r²SCAN run on SnNiMg2 [P63/mmc] finished: shear modulus G = 42.9 GPa, modulus of elasticity = 108 GPa, Poisson ratio (ν) = 0.26, crystallographic density D_x = 5.17 g/cm3, bulk modulus = 74.2 GPa, universal elastic anisotropy index = 0.34